Calculated properties

Task: estimate the PBEsol ΔSCF on r²SCAN+rVV10 geometries result for a surface Co atom (bonded to 9 Co, and to O and C of the adsorbate; 0.1 Å above the adsorbate-free surface's top heavy atom) beside the adsorbed product of the step W(CO)5* → W(CO)4* + CO* (earlier: W(CO)6 dissociates at its bond to CO) on bare Co(0001) (coverage 1.19 per nm²) (remark: its lab check passed, but had no case like this; the product may have lower forms; about the mean of a spin-split line).
Answer: cobalt 2p3/2 core-electron binding energy shift (ΔCEBE) from the same level in the substrate -0.17 eV